First-principles data

## clean (0001) surface of β-Si3N4, C atom (in CH3; bonded to 3 H, and to Si of the surface) of reacted CH4 (split into CH3 (on Si) and H (on N)), coverage 0.67 per nm²
HSE06 ΔSCF on r²SCAN+rVV10 geometries results
remark: not checked against measurements; the surface is metastable, as it has a lower form; other products may be lower
C 1s core-level shift with respect to C bound to 4 H atoms in gaseous CH4: -1.76 eV

## CH2CHCC on the Al/Co-terminated (110) surface of CoAl
r²SCAN+rVV10//rev-vdW-DF2 results
remark: the same calculation in rev-vdW-DF2 missed its lab check; the slab's lower magnetic state isn't used
formation energy ΔEf with respect to gaseous CH4 and H2: 4.86 eV